{"compound": "Ba2SrTi3O9", "space_group": "Amm2", "system": "-2.25% uniaxial strain along [100]", "method": "DFT (LDA)", "computed minimum vertical band gap [eV]": 2.559}
{"compound": "Sc5InN6", "space_group": "Cmmm", "system": "+1.5% biaxial strain in the (100) plane", "method": "r2SCAN0", "computed minimum vertical band gap [eV]": 2.618}
{"compound": "rhombohedral Ga4Br7", "space_group": "R-3m", "method": "DFT (LDA)", "computed minimum vertical band gap [eV]": 1.995}
{"compound": "HfO2", "space_group": "P42/nmc", "method": "DFT-HSE06", "computed minimum vertical band gap [eV]": 6.445, "expt.": "HfO2 (phase not stated): smallest direct gap 5.9 eV"}
{"compound": "HfZrO4", "space_group": "P-4m2", "method": "GW (G₀W₀@PBE)", "computed minimum vertical band gap [eV]": 5.985}
{"compound": "trigonal arsenic(III) iodide", "space_group": "P-31m", "method": "DFT-HSE06", "computed minimum vertical band gap [eV]": 2.598}
{"compound": "orthorhombic MgZnZr4O10", "space_group": "Amm2", "method": "DFT-r2SCAN", "computed minimum vertical band gap [eV]": 4.936}
{"compound": "willemite-II Si3N4", "space_group": "I-43d", "system": "at 4 GPa", "method": "PBE0@PBE", "computed minimum vertical band gap [eV]": 6.493, "expt.": "Si3N4 (c (cubic), Fd-3m) at ambient pressure: band gap 4.8 eV"}
{"compound": "trigonal BaCa2As2", "space_group": "P-3m1", "method": "HSE06@PBE", "computed minimum vertical band gap [eV]": 2.219}
{"compound": "trigonal Ga6AsN5", "space_group": "P31m", "system": "(0001) in-plane biaxial strain of +1.6%", "method": "DFT-PBE", "computed minimum vertical band gap [eV]": 0.737}
{"compound": "rhombohedral TlGeI3", "space_group": "R3m", "system": "uniaxial strain ε = -0.8% along [0001]", "method": "GW (G₀W₀@PBE)", "computed minimum vertical band gap [eV]": 1.381}
{"compound": "rhombohedral BiSbSeTe2", "space_group": "R3m", "method": "r2SCAN+D4", "computed minimum vertical band gap [eV]": 0.184}